Calculated properties

Nb3HfSe2 (No. 12) by r²SCAN+rVV10 -> ΔE_f -0.76 eV per atom
V6Sc3C8 (No. 167) by r2SCAN -> ΔE_f -0.58 eV per atom
PdBi2 (Fm-3m) by r2SCAN -> ΔE_f -0.21 eV per atom
InScBa2Te5 (No. 36) by r²SCAN+rVV10 -> ΔE_f -1.48 eV per atom